According to WC, copper gallium oxide (CuGaO2) (Cmmm) (remark: doubtful: it includes the strain energy of another functional's geometry) has a formation energy of -1.08 eV/atom.

According to MS2, TiSi3O8 (C2) (remark: doubtful: it includes the strain energy of another functional's geometry) has a formation energy of -2.93 eV/atom.

At the DFT (LDA) level, Co3Cu3Sb2 (P4mm) (remark: doubtful) shows a formation energy of 0.07 eV/atom.

At the DFT-PBEsol level, AgCuGeTe3 (Cm) (remark: doubtful: it includes the strain energy of another functional's geometry) shows a formation energy of -0.01 eV/atom.